{"formula": "the coincidence interface of RuAl(110) with Si-terminated 3C-SiC(111)", "case": "matched at 13:20 surface cells, rotated by 16.1°, SiC strained by 0.8% and -1.3%", "xc": "r²SCAN", "remark": "not checked against measurements; an idealized interface", "work of cleavage in RuAl, interfacial layer retained at the interface [J/m2]": 4.19}